Simulation summary

| Formula | Case | Method | Remark | Energy of the same dissociation from the separated reactants to its lowest product found, which may be bonded otherwise than in the equation [eV] |
|---|---|---|---|---|
| clean β-Si3N4(10-10) surface | etch step HBr(g) → Br (on 1 Si) + H (on 1 N) (HBr splitting its H-Br bond, starting over Si and N), simulation cell of 1.32 nm² | r2SCAN+rVV10 | not checked against measurements; other bonds change too | -4.24 |
| monolayer h-BN | etch step F2(g) → F (near the surface, with no covalent bond to it) + F (on 1 B) (F2 breaking its F-F bond), simulation cell of 1.35 nm² | HSE06-D3(BJ)//r2SCAN+rVV10 | not checked against measurements | -1.00 |